DFT results

r2SCAN-D4/SMD//B3LYP-D4 with no outer waters gives the aqueous conversion of [Zr(C3H2O4)2(H2O)4] (square antiprismatic, singlet, ligand bound by 4 carboxyl O) to [Zr(C3H2O4)2(H2O)3] (capped trigonal prismatic, singlet, ligand bound by 4 carboxyl O) (balanced by liquid water; ligand, in any protonation state: malonate) (remark: not checked against measurements) a standard Gibbs energy change at 25 °C of -4.2 kJ/mol.